Computed values

Crystal & Symmetry & Case & Functional & Remark & Result \\
\hline
amorphous InGaZnO4 of low density (5.24 g/cm³) & - & O atom (bonded to 1 In, 1 Ga and 1 Zn; 3.12 Å from the defect) at an O vacancy holding one H (charge +1; as H on metal; the missing O was bonded to 2 Ga and 1 Zn; nearest metals Ga at 1.8 Å, Ga at 1.9 Å, Zn at 2.6 Å, Zn at 3.0 Å and Zn at 3.2 Å) & r2SCAN & not checked against measurements; a learned potential made the glass; without the cell's charged background, about 0.2 eV higher per unit of positive charge; with the core hole its sign may differ & initial-state O 1s binding-energy shift (relative to its element's mean in the defect-free film) -0.32 eV; initial-state O 1s binding-energy shift (relative to the same atom without the defect) 0.04 eV \\
Ru & P63/mmc & Pt on Ru's site & LAK + defect scattering theory & - & residual resistivity in the dilute limit (averaged over directions) 1.29 μΩ cm per at.% \\
one W atom adsorbed on a freestanding 1H-MoS2 monolayer bearing one upper-surface V_S, at 2% biaxial tension & - & - & r²SCAN+rVV10 & this method missed its lab check & binding energy (at its deepest site, against the free atom, positive if bound) 5.05 eV; energy relative to the free atom (at the transition state for passing through) -2.64 eV; energy relative to bulk W (at its deepest site) 3.31 eV; energy relative to bulk W (at the transition state for passing through) 5.72 eV; energy relative to an adatom on the pristine sheet (at its deepest site) -0.86 eV; energy relative to an adatom on the pristine sheet (at the transition state for passing through) 1.55 eV \\
H segregated to the coincidence interface between Mo(110) and Ti(0001) & - & 1 solute per 1.05 nm², 15:14 surface unit cell match, twist angle 0.4°, Ti strain 1.4% and -0.6% & PBEsol & the same calculation in r2SCAN missed its lab check; an idealized interface, with no sites tried inside the Ti; the partner has distorted & Rice-Wang change in the work of separation per solute atom (negative if embrittling) (solute on the Mo fracture surface) -0.05 eV \\
otherwise uncovered Ge0.875Sn0.125(001)-2×1, commensurate with the germanium lattice at −1.9% strain & - & reaction H* + H* → H2(g) (recombinative desorption) at neighbouring atoms of two dimers in one row (Ge-H and Ge-H), surface cell area 2.56 nm² & r²SCAN+rVV10 & a state with two lone dangling bonds may have a lower, spin-polarized form; one random arrangement of the alloy & zero-point correction to the reaction energy (to the separated products) -0.13 eV \\
In-Ga-Zn oxide (amorphous, 1:1:4 metal atomic ratio) & - & O atom (bonded to 2 In and 2 Zn; 3.72 Å from the defect) at interstitial H (charge -1; as a hydroxyl; nearest metals Ga at 2.5 Å, Zn at 2.6 Å, Zn at 2.6 Å, In at 2.6 Å and Zn at 2.7 Å) & r2SCAN & such values missed their lab check; a learned potential made the glass; it may ionize in a larger cell; metals trap two of the electrons, and in HSE06 such forms are almost never as stable as charge +1 & quadrupole coupling C_Q of ¹⁷O -3.12 MHz; field-gradient asymmetry η 0.77 \\
α-cristobalite SiO2(101) with 4.9 single Si-OH groups per nm² & - & reaction O-Hf(OEt)3* → O-Hf(OH)(OEt)2* + CH2=CH2 (alkene elimination; following O-H* + Hf(OEt)4 → O-Hf(OEt)3* + EtOH; the grafted Hf is bonded to one O and one OH of the surface), surface cell area 1.63 nm² & r²SCAN+rVV10 & not checked against measurements & activation barrier (from an intermediate) 2.20 eV; reverse barrier (from the adsorbed products) 1.08 eV \\
splitting of chemisorbed N(CH3)2 into adsorbed CH3NCH2 and a hydrogen adatom on Si-terminated MoSi2(112) with the tetragonal structure & - & - & optB88-vdW//rev-vdW-DF2 & not checked against measurements & reaction energy (each species adsorbed separately) 0.31 eV \\
otherwise hydrogen-covered silicon (001)-(2×1) surface & - & reaction AsH2* + H* → AsH* + H2(g) (elimination from an adsorbed fragment; the group's H leaves with the other site's H) at neighbouring atoms of two dimers in one row (Si-AsH2 and Si-H), surface cell area 2.36 nm² & transition-state theory on r²SCAN+rVV10 & not checked against measurements; a spin crossing wasn't calculated; its electronic state is in doubt; the saddle may be that of another motion & log10 of the rate constant of crossing the barrier in s⁻¹ (400 °C) -1.1; log10 of the rate constant of crossing the barrier in s⁻¹ (600 °C) 2.5; log10 of the rate constant of crossing the barrier in s⁻¹ (800 °C) 4.8; log10 of the rate constant of crossing the barrier in s⁻¹ (1000 °C) 6.3 \\
(0001)-cut slab of B4 (wurtzite, P63mc) AlN with 2 cationic layers and vacuum on both sides & - & 2×2 cell, with 3 × (OH⁻ added on the positive face and H⁺ added on the negative face) per 33 Å² cell, faces named by its polarization as cut & r²SCAN+rVV10 & not checked against measurements; the film left that phase as it relaxed, and what it became depends on the search; the phase may yet survive in DFT & mean bond length of N bound to 4 cations (at the polarization's positive face) 1.91 Å; mean Bader charge of N bound to 4 cations (at the polarization's positive face) -2.37 e; mean bond length of NH bound to 3 cations (at the polarization's positive face) 2.00 Å; mean Bader charge of NH bound to 3 cations (at the polarization's positive face) -1.57 e; mean bond length of NH2 bound to 2 cations (at the polarization's positive face) 2.02 Å; mean Bader charge of NH2 bound to 2 cations (at the polarization's positive face) -0.82 e \\
e + GeOCl2 → Cl + GeOCl+ + 2e (dissociative ionization, gas phase) & - & - & CCSD(T)//ωB97X-D3(BJ) & not checked against measurements & thermochemical threshold energy at 0 K 12.73 eV \\
single gas-phase pair of neutral Cu and Ru atoms & - & in the lowest electronic state located & scalar-relativistic r²SCAN & - & energy of the next electron configuration found above the lowest (0.6 Å apart) 0.19 eV; energy of the next electron configuration found above the lowest (0.7 Å apart) 0.18 eV; energy of the next electron configuration found above the lowest (0.8 Å apart) 0.12 eV; energy of the next electron configuration found above the lowest (0.9 Å apart) 0.14 eV; energy of the next electron configuration found above the lowest (1 Å apart) 0.30 eV; energy of the next electron configuration found above the lowest (1.1 Å apart) 0.51 eV \\
single gas-phase pair of neutral Mo and Tl atoms & - & lowest-energy electronic solution found, vs. two non-interacting atoms & scalar-relativistic CCSD(T) & not checked against measurements; lacks spin-orbit coupling, which matters here & interaction energy (1.8 Å apart) 11.27 eV; interaction energy (2 Å apart) 4.682 eV; interaction energy (2.2 Å apart) 1.478 eV; interaction energy (2.4 Å apart) 0.008 eV; interaction energy (2.6 Å apart) -0.787 eV \\
In-Ga-Zn oxide (amorphous, 1:3:2 metal atomic ratio) & - & Ga atom (bonded to 4 O; 3.81 Å from the defect) at interstitial H (charge +1; as a hydroxyl; nearest metals Ga at 2.4 Å, In at 2.7 Å, In at 2.7 Å, Ga at 3.0 Å and Zn at 3.3 Å) & LAK on r²SCAN geometries & such values missed their lab check; a learned potential made the glass & quadrupole coupling C_Q of ⁷¹Ga 11.6 MHz \\
Sc-doped wurtzite AlN with Sc on 50% of cation sites, filling adjacent (0001) planes one after another & - & no external stress, supercell composition Al24Sc24N48 & HSE06 & the same calculation in r2SCAN+rVV10 missed its lab check & optical permittivity perpendicular to c 5.07; optical permittivity along c 5.02 \\
ScPt2In & Fm-3m & r2SCAN structure & LAK + Boltzmann transport with a constant mean free path & the same calculation in r2SCAN missed its lab check; the lattice has imaginary phonons at 295 K in one or more functionals & apparent carrier density from the size of the mean Hall coefficient at 295 K 20.5 ×10²² cm⁻³; Hall mobility at 295 K per nm of mean free path 0.319 cm²/(V s) \\
Ti(N(CH3)2)3(SiH3) + SiH3N(CH3)2 product channel of the gas-phase Ti(N(CH3)2)4 + Si2H6 reaction & - & - & PBE0-D3(BJ)//ωB97X-D3(BJ) & not checked against measurements & reaction enthalpy at 298 K 34.4 kJ/mol \\
CuAu-I GaAlAs2 & - & zirconium-on-aluminum substitution, chemically ordered alloy & HSE06 & this method missed its lab check on levels & zero phonon line (hole capture at charge 0) 1.21 eV; relaxation energy (hole capture at charge 0) 0.10 eV; emission peak if radiative (hole capture at charge 0) 1.11 eV; emission width at 300 K (hole capture at charge 0) 0.17 eV \\
gaseous CoCl2(CO) & - & - & ωB97M(2)//PBE0-D3(BJ) & a ground state's spin is unsure & energy of the broken-symmetry doublet relative to the quartet -4.5 kJ/mol \\
clean Si0.75Ge0.25(001)-2×1, strained to the lattice of Si (−1.0%) & - & reaction Ge (adatom) + Si (top layer) → Ge (top layer) + Si (adatom) (an adatom's exchange into the top layer), 2.36 nm² cell & HSE06-D3(BJ)//r²SCAN+rVV10 & not checked against measurements; one random arrangement of the alloy & reaction energy 0.27 eV \\
the Si adatom on Si-terminated fluorite CoSi2(311) & - & ideal cut, lowest-energy termination & PBEsol + transition-state theory with r²SCAN vibrations & the same calculation in r2SCAN missed its lab check on pure metals' adatoms; the vibrations may not be converged with the k-points; this ideal face wouldn't be stable in equilibrium & log10 of the defect's own diffusion coefficient in cm²/s at 300 °C (along [0-11]) -8.2 \\
H_i in a-Ga-Zn-O (Ga:Zn = 1:2) & - & -1 charge state, H–Ga and H–Zn bond lengths 1.52 and 2.23 Å, shortest H···O distance 2.11 Å & r2SCAN & a learned potential made the glass; this method's wavenumbers just missed their lab check & highest harmonic wavenumber of H 2092 cm-1; Bader charge of H -0.36 e \\
H_i in a-In-Zn-O (In:Zn = 1:2) & - & model 2 (156 atoms/cell) & r²SCAN + transition-state theory & a learned potential made the glass; the activation energy is too high, to judge by measurements; corrected for the glass's own relaxation & log10 of the defect's diffusivity in cm²/s (charge +1, at 100 °C) -19.8; log10 of the defect's diffusivity in cm²/s (charge +1, at 200 °C) -15.9; log10 of the defect's diffusivity in cm²/s (charge +1, at 300 °C) -13.3; log10 of the defect's diffusivity in cm²/s (charge +1, at 400 °C) -11.6 \\
single gas-phase pair of neutral Kr and Sr atoms & - & for the lowest-energy unrestricted determinant found & scalar-relativistic MP2 & unlike r2SCAN's & net number of unpaired spins (0.3 Å apart) 0.00; net number of unpaired spins (1 Å apart) 0.00; net number of unpaired spins (1.3 Å apart) 0.00 \\